DFT results

## intermetallic Y4AuZn3 (space group P4/mmm, No. 123)
r2SCAN meta-GGA results
bulk modulus: 71 GPa

## Y3Rh2Ga (space group P4/mmm)
r2SCAN meta-GGA results
bulk modulus: 96 GPa

## Sb16S3 (space group R-3m, No. 166)
r²SCAN+rVV10 results
bulk modulus: 40 GPa

## Mg2Pt3Ga (space group R-3m)
r2SCAN meta-GGA results
bulk modulus: 154 GPa

## LaIr4B4 (lanthanum iridium boride) (space group P4_2/n, No. 86)
r2SCAN meta-GGA results
bulk modulus: 242 GPa

## ErNiSi2 (erbium nickel silicide) (space group Cmcm, No. 63)
r2SCAN meta-GGA results
bulk modulus: 136 GPa

## intermetallic SrCaLa2Ni (space group P4/mmm, No. 123)
r2SCAN meta-GGA results
bulk modulus: 30 GPa

## intermetallic Ti3Ni4Al (space group P4/mmm, No. 123)
r2SCAN meta-GGA results
bulk modulus: 174 GPa

## Ba2LaSe3 (space group P-3m1)
r²SCAN+rVV10 results
bulk modulus: 51 GPa

## Cu3ScO6 (copper scandium oxide) (space group Cmmm, No. 65)
r2SCAN meta-GGA results
bulk modulus: 194 GPa

## MnInHfS3 (manganese indium hafnium sulfide) (space group Cmcm, No. 63)
r2SCAN meta-GGA results
bulk modulus: 43 GPa

## intermetallic Fe2Pd3Cu (space group P4/mmm, No. 123)
r2SCAN meta-GGA results
bulk modulus: 175 GPa

## Hf2TiNiIr2Al3 (space group Amm2, No. 38)
r2SCAN meta-GGA results
bulk modulus: 178 GPa

## intermetallic Y2AuZn3Al4 (space group P-4m2, No. 115)
r2SCAN meta-GGA results
bulk modulus: 91 GPa

## Mg2Ir4AlSi3 (magnesium iridium aluminum silicide) (space group P-4m2, No. 115)
r2SCAN meta-GGA results
bulk modulus: 176 GPa

## C6H5NO5S (space group P-1, No. 2)
r²SCAN+rVV10 results
bulk modulus: 22 GPa

## YOsH5 (yttrium osmium hydride) (space group Cmcm, No. 63)
r2SCAN meta-GGA results
bulk modulus: 93 GPa

## Ba7Al4Sb9 (barium aluminum antimonide) (space group Pmmn, No. 59)
r²SCAN+rVV10 results
bulk modulus: 35 GPa

## TbNiGa2 (space group Cmcm)
r2SCAN meta-GGA results
bulk modulus: 101 GPa

## PdSc3O6 (palladium scandium oxide) (space group R-3, No. 148)
r2SCAN meta-GGA results
bulk modulus: 177 GPa

## Ca2LaNbO6 (calcium lanthanum niobium oxide) (space group Pc, No. 7)
r2SCAN meta-GGA results
bulk modulus: 139 GPa

## SrCoRhAs2 (strontium cobalt rhodium arsenide) (space group I-4m2, No. 119)
r2SCAN meta-GGA results
bulk modulus: 73 GPa

## intermetallic Sr8Ga7 (space group P2_13, No. 198)
r2SCAN meta-GGA results
bulk modulus: 31 GPa

## hexagonal MnPtGa (space group P63/mmc)
r2SCAN meta-GGA results
bulk modulus: 150 GPa